Simulation summary

At the r2SCAN+rVV10//rev-vdW-DF2 level, Cu(P(CH3)3)Cp adsorbed on Al-terminated θ-CuAl2(001) precovered with 6.6 CH3 per nm² (1.83 nm² surface supercell) (remark: the same calculation in rev-vdW-DF2 missed its lab check on clean surfaces; it binds differently on the clean surface) shows an E_ads − E_ads(clean surface), positive if weaker of 1.31 eV.

At the DD-r2SCAN level, a nearest-neighbor Na_Zn–V_Zn pair in zincblende zinc(II) sulfide (lowest formation energy configuration for each q) (remark: not checked against measurements) shows an algebraically smallest eigenvalue of Pij, the elastic dipole tensor, in the -1 charge state with EF at the valence-band edge (positive if the crystal expands) of -5.8 eV, an elastic dipole P_mid (intermediate eigenvalue, positive for outward expansion of the crystal), charge -1, EF = VBM of 4.5 eV and a maximum eigenvalue of the elastic dipole tensor Pij for q = -1 and EF = E_VBM (positive = expansive) of 6.4 eV.

At the r²SCAN level, the W-N pair (W on Ru's site and interstitial N) in Ru (P63/mmc) (96-site supercell) shows a d(W–N) in the lowest-energy structure found of 2.02 Å.

At the harmonic transition-state theory on r2SCAN+rVV10//rev-vdW-DF2 level, the reaction Ir(EtCp)(chd)* + H* → Ir(chd)* + EtCpH* on Ir(100) (EtCpH: 1-ethylcyclopentadiene, chd: 1,3-cyclohexadiene) (remark: the same calculation in rev-vdW-DF2 missed its lab check on barriers; only an estimate, as no saddle converged) shows a log10 of the backward rate constant in site⁻¹ s⁻¹ at 300 °C and unit coverages of -18.1.

At the HSE06 on r2SCAN+rVV10 geometries level, polar orthorhombic Hf0.5Zr0.5O2 (S.G. 29, Pca21), 3.12% O site vacancies, uncompensated (Hf16Zr16O62 SQS (one configuration), (111) film strained biaxially by 0%, collective polarization reversal, anions crossing the cation planes, Pbcm-mediated) (remark: not checked against measurements) shows a transition-state energy for polarization switching, relative to the initial polar state of 167.5 meV per formula unit.

At the HSE06 on r2SCAN geometries level, Sb_Zn-doped Zn2SnO4 (P4122) at 6.25% site fraction, 1.5×10²¹ Sb/cm³ (neutral dopants periodically arranged on sites of symmetry 2 with 4-fold oxygen coordination, undoped lattice constants from r2SCAN, SOC omitted) (remark: this method missed its lab check) shows a theoretical band gap change of the undoped host at the same electron concentration in a jellium background of -0.165 eV, an increase in the optical gap ΔEg,opt (undoped host, equal electron density in jellium) of 1.274 eV, an electron optical mass in the jellium-doped pure host at equal carrier density of 0.440 m0 and an unscreened plasma frequency of the undoped host with the same number of electrons in a jellium background of 2.20 eV.

At the r2SCAN on PBEsol geometries level, randomly distributed Ni_W substitutional defects in wolfram (W) (Im-3m) (defect-to-lattice-site ratio 12.0:100) shows an estimated relative weight of W states in the Fermi-level PDOS of 77 % and an estimated relative weight of Ni states in the Fermi-level PDOS of 23 %.

At the PBE0-D3(BJ)//ωB97X-D3(BJ) level, the gas-phase dissociative ionization e⁻ + SiH3(SMe) → SiH3 + SMe⁺ (rearranged) + 2 e⁻ (remark: not checked against measurements) shows a thermochemical onset at 0 K of 11.48 eV.

At the r2SCAN+rVV10 level, an F atom (in a molecule with no bond to the surface; bonded to Cl; accepting 2 H bonds from O; one of 2 alike) of intact adsorbed ClF3 on hydroxylated α-Al2O3(0001) slab carrying 15.3 bridging OH groups per square nanometer of surface (adsorption density 0.73 nm⁻²) shows a F–Cl bond length of 1.81 Å, a shortest d(H···A) of the accepted O–H···A hydrogen bonds of 1.84 Å and a z coordinate relative to the highest non-hydrogen atom of the slab without adsorbate of 2.3 Å.

According to HSE06-D3(BJ)//r2SCAN+rVV10, the reaction Zr* + F* + H2O(g) → Zr(OH)* + HF(g) at a top Zr atom (originally bonded to 6 F) on (100) face of β-ZrF4 (surface unit cell of 1.54 nm²) (remark: not checked against measurements) has a reaction energy ΔE for taking up the ligand of 0.22 eV.

According to HSE06, interstitial O near SiO2-covered polar faces of GaN (0.2 Å into the GaN from interface 1, the Ga face, (0001), of GaN against SiO2, bonded to 2 Ga + 1 N at charge +2, bonded to 3 Ga at charge -2) (remark: one site in one model; a metastable level; this method missed its lab check; includes rebonding) has a ΔQ = (Σ mi ΔR_i²)^½ between charge states 0 and -1 of 13.7 amu^½ Å.

According to r2SCAN+rVV10, O2 on hydroxylated MgO(111) bearing 13.1 bridging OH groups per nm² (molecularly adsorbed at 1.09 per nm²) (remark: the gap nearly closes, so it's sensitive to the cell and method) has a Bader net charge on the adsorbed molecule or its fragments of -0.04 e, a vacuum level shift ΔE_vac due to adsorption of 0.15 eV and a magnitude of the net Hirshfeld spin moment on the adsorbate of 1.94 μ_B.

At the LAK on r2SCAN+rVV10 geometries level, 2H-stacked MoS2 (P63/mmc) in which rhenium substitutes for 3.12% of the molybdenum atoms (impurity density 5.8×10²⁰ cm⁻³) (layered bulk crystal, periodic neutral dopants, pristine r2SCAN+rVV10 cell, no SOC) (remark: not checked against measurements) shows an energy of the conduction valley at K relative to the band edge in the undoped host of 0.038 eV and a shift on doping of the K conduction valley relative to the conduction band minimum of -0.018 eV.

According to rev-vdW-DF2, the band of the C-H stretch of CH bonded to two C and Co (the lower in wavenumber of 2 such; 2 modes per cell) at the reacting site after the step CoCp(CO)2 → Co(C5H5)(CO)* + CO* on bare molybdenum (110) substrate (1.1 nm² supercell) (remark: such values missed their lab check in r2SCAN+rVV10; the product may have lower forms) has an intensity-weighted mean harmonic frequency of 3079 1/cm.

According to HSE06, a Ga vacancy near the interface of Al2SiO5 on GaN(0001) (4.1 Å into the GaN from interface 2, the N face, (000-1), of GaN against Al2SiO5, at a site bonded to 4 N) (remark: one site in one model) has a total spin magnetisation in charge state -3 of 0.00 μ_B and a shortest distance between N atoms on opposite sides of the vacancy, charge state -3 of 3.45 Å.

According to PBEsol ΔSCF on r2SCAN+rVV10 geometries, an N atom (in C6H16NSi; bonded to 2 C and Si, and to Cu of the surface) of reacted SiH3(NiPr2) (split into C6H16NSi (on Cu and O) and H (on Cu)) on bare Cu2O(111) surface (adsorption density 0.81 nm⁻²) (remark: not checked against measurements; another termination may be more stable; the surface is metastable, as it has a lower form; includes a rearrangement of the slab; other products may be lower) has a N 1s binding energy shift relative to N bonded to 2 C and Si in gas-phase SiH3(NiPr2) of 0.91 eV.